| Formula | Case | Theory | Remark | Result |
|---|---|---|---|---|
| amorphous Ga2O3 | O atom (bonded to 3 Ga; 3.98 Å from the defect) at an O vacancy holding one H (charge +1; as H on metal; the missing O was bonded to 3 Ga; nearest metals Ga at 1.7 Å, Ga at 2.0 Å, Ga at 2.0 Å, Ga at 2.9 Å and Ga at 3.1 Å) | HSE06 on r2SCAN geometries | such values missed their lab check; a learned potential made the glass | quadrupole coupling C_Q of ¹⁷O 7.50 MHz |
| amorphous InGaZnO₄ | O atom (bonded to 3 In; 2.50 Å from the defect) at an O vacancy (charge 0; the missing O was bonded to 3 In and 1 Ga; nearest metals In at 1.7 Å, In at 2.2 Å, Ga at 2.2 Å, In at 2.3 Å and Ga at 3.5 Å) | DFT-r2SCAN | such values missed their lab check; a learned potential made the glass; it may ionize in a larger cell | quadrupole coupling C_Q of ¹⁷O 6.10 MHz; field-gradient asymmetry η 0.20 |
| amorphous oxide of In and Zn in the atomic ratio 1:3 | O atom (bonded to 4 Zn at 1.91 to 2.18 Å), defect-free, quenched sample 3 | HSE06 on r2SCAN geometries | such values missed their lab check; a learned potential made the glass | quadrupole coupling C_Q of ¹⁷O 2.81 MHz |
| amorphous 1:2:1 indium-gallium-zinc oxide | O atom (bonded to 3 In and 1 Ga; to 2 In and 1 Ga without the defect; 2.94 Å from the defect) at an O vacancy holding one H (charge +1; as H on metal; the missing O was bonded to 1 In and 2 Ga; nearest metals Ga at 1.8 Å, In at 1.9 Å, Ga at 2.2 Å, Ga at 3.6 Å and Ga at 3.7 Å) | HSE06 on r2SCAN geometries | such values missed their lab check; a learned potential made the glass; includes a lasting rearrangement of the glass | quadrupole coupling C_Q of ¹⁷O 4.08 MHz |
| amorphous oxide of Ga and Zn in the atomic ratio 1:1 | O atom (bonded to 2 Ga and 1 Zn at 1.84 to 2.12 Å), defect-free, quenched sample 2 | r2SCAN with semicore states | such values missed their lab check; a learned potential made the glass | quadrupole coupling C_Q of ¹⁷O 5.80 MHz |
| amorphous 3:1:1 indium-gallium-zinc oxide | O atom (bonded to 2 In and 1 Zn at 1.92 to 2.17 Å), defect-free, quenched sample 1 | HSE06 on r2SCAN geometries | such values missed their lab check; a learned potential made the glass; the sign means little, as η is near 1 | quadrupole coupling C_Q of ¹⁷O -2.79 MHz |
| amorphous 4:2:3 indium-gallium-zinc oxide | O atom (bonded to 1 In and 3 Zn at 1.97 to 2.14 Å), defect-free, quenched sample 6 | LAK on r2SCAN geometries | such values missed their lab check; a learned potential made the glass | quadrupole coupling C_Q of ¹⁷O 2.39 MHz |
| amorphous In-Ga-Zn oxide (In:Ga:Zn = 3:1:2) | O atom (bonded to 1 In, 1 Ga and 2 Zn; 2.96 Å from the defect) at interstitial H (charge -1; as H on metal; nearest metals Zn at 1.6 Å, In at 2.1 Å, Zn at 2.6 Å, Zn at 2.7 Å and Zn at 3.1 Å) | HSE06 on r2SCAN geometries | such values missed their lab check; a learned potential made the glass; usually not the lowest form at this charge | quadrupole coupling C_Q of ¹⁷O -2.95 MHz |
| amorphous 2:1:2 indium-gallium-zinc oxide | O atom (bonded to 2 In, 1 Ga and 1 Zn; 3.53 Å from the defect) at interstitial H (charge +1; as a hydroxyl; nearest metals Ga at 2.3 Å, Ga at 2.3 Å, Zn at 2.7 Å, In at 2.8 Å and Zn at 3.0 Å) | DFT-r2SCAN | such values missed their lab check; a learned potential made the glass | quadrupole coupling C_Q of ¹⁷O -3.40 MHz; field-gradient asymmetry η 0.65 |
| amorphous 5:1:6 indium-gallium-zinc oxide | O atom (bonded to 4 Zn; 2.90 Å from the defect) at an O vacancy holding one H (charge -1; as H on metal; the missing O was bonded to 2 In and 2 Zn; nearest metals Zn at 1.8 Å, In at 2.0 Å, Zn at 2.3 Å, In at 2.7 Å and In at 3.7 Å) | HSE06 on r2SCAN geometries | such values missed their lab check; a learned potential made the glass; it may ionize in a larger cell; metals trap two of the electrons, and in HSE06 such forms are almost never as stable as charge +1; the sign means little, as η is near 1 | quadrupole coupling C_Q of ¹⁷O 2.52 MHz |
| amorphous 1:1:2 indium-gallium-zinc oxide | O atom (bonded to 1 In and 3 Zn at 1.92 to 2.19 Å), defect-free, quenched sample 3 | DFT-r2SCAN | such values missed their lab check; a learned potential made the glass | quadrupole coupling C_Q of ¹⁷O 1.22 MHz; field-gradient asymmetry η 0.64 |
| amorphous 10:1:1 indium-gallium-zinc oxide | O atom (bonded to 3 In; 2.51 Å from the defect) at an O vacancy (charge +2; the missing O was bonded to 4 In; nearest metals In at 2.2 Å, In at 2.5 Å, In at 2.6 Å, In at 2.6 Å and In at 3.7 Å) | DFT-r2SCAN | such values missed their lab check; a learned potential made the glass | quadrupole coupling C_Q of ¹⁷O 6.14 MHz; field-gradient asymmetry η 0.20 |